DFT results

formula	space group	case	theory	result
Ni2Pt5CoFe8	C2/m	middle pair	PBEsol	DOS within ~0.4 eV of E_F 0.891 states/eV per atom; DOS spin polarization near E_F -24.18 %; M_tot per cell 52.24 Bohr magnetons; largest single-site spin moment (m_max) 2.780 Bohr magnetons; defect–defect interaction energy (negative if attractive) -0.038 eV
GaNbTiC	P6_3mc	aluminum incorporated on the gallium sublattice, 12.5% Al	v2-sregTM	DOS within ~0.4 eV of E_F 0.340 states/eV per atom
MoW5Ta	Fmm2	vanadium incorporated on the tungsten sublattice (site 1 of 5), 5% V	vdW-DF2	DOS within ~0.4 eV of E_F 0.481 states/eV per atom
Co11Ir	P-6m2	rhodium incorporated on the cobalt sublattice (site 3 of 6), 3.03% Rh	r2SCAN	DOS within ~0.4 eV of E_F 0.842 states/eV per atom; DOS spin polarization near E_F -59.22 %; M_tot per cell 58.15 Bohr magnetons; largest single-site spin moment (m_max) 1.885 Bohr magnetons